Calculated properties

## ζ′-SnAu₅, under uniaxial strain of +0.75% in the [0001] direction
HISS results
electronic DOS in a window of about ±0.2 eV centered on the Fermi energy: 0.195 states/eV per atom